Simulation summary

1. Ba2O(OH)2 (20-1) surface (C2/m): r²SCAN surface energy 0.34 J m⁻²